{"formula": "monoclinic hafnium zirconium selenide (HfZrSe4)", "sg": "#13", "case": "2D sheet, 2 layers", "xc": "r2SCAN+D3(BJ)", "ionization potential [eV]": 5.9}